Simulation summary

1. baddeleyite-type HfO2, complex formed by a fluorine interstitial and titanium incorporated on the hafnium sublattice, charge -2, spin 1/2, about C1 symmetry, nucleus: Hf with 7 O at 2.06 to 2.24 Å, 3.37 Å from the atom with the most spin: HSE06 hybrid DFT (remark: hardly checked against measurements for such a metal; the isotropic part lacks core polarization) isotropic hyperfine coupling constant of ¹⁷⁷Hf 6.45 MHz, ¹⁷⁷Hf dipolar HFC A_dip (A∥ = A_iso + 2A_dip) -0.20 MHz